First-principles data

According to r2SCAN, Zn2Ca3S5 (P3m1) has a calculated band gap of 1.13 eV.
At the BEEF-vdW against the same mixture relaxed again level, Ta4N (C2/m) (compare: mixture) shows an energy in BEEF-vdW above the mixture of its competing phases of 4 meV per atom.
According to r²SCAN+rVV10, Co2NbTe6 (C2/m) has a net moment of 0.00 μB/atom.
According to r2SCAN, Ag2CaF8 (P4/mcc) has a net moment of 0.00 μB/atom.
At the r²SCAN+rVV10 level, SiAs2Se5 (P-1) shows a calculated least direct gap of 1.75 eV.
According to r2SCAN, T1-Mo5Si3(310) surface has a surface energy of 2.68 J/m2.
According to r²SCAN, for its lowest face, Fe2Lu3Si3 (Cmcm) has a surface energy of 1.28 J/m² and a work function of 3.04 eV.
According to r²SCAN+rVV10, Si3As2Se3 (P-4) has a calculated band gap of 0.95 eV.
According to r2SCAN, AlB8 (Pm) has a calculated band gap of 0.00 eV.
At the r2SCAN level, HfRuB2 (Pnma) shows a bulk modulus of 254 GPa.
According to r2SCAN, Cu2Ba3O5 (P4/mmm) has a largest atomic moment of 0.46 μB, a magnetisation of 0.00 T and a lead of parallel spins over the best other order of -33 meV per magnetic atom.
At the r2SCAN level, Cu2RuWO6 (P2/c) shows an energy of formation of -1.32 eV/atom.